Calculated properties

formula; symmetry; theory; density [g/cm^3]; mean nearest-neighbor separation [angstrom]; a-axis length [angstrom]; c-axis length [angstrom]
C2HfZr; P-3m1; r²SCAN; 9.562; 2.328; 3.309; 21.52